Simulation summary

Task: estimate the LDA result for PbSnGaIn9 (Pmm2) (remark: doubtful: it includes the strain energy of another functional's geometry).
Answer: energy of mixing from In9GaSn2 and In9GaPb2 in the Pmmm structure -0.372 meV/atom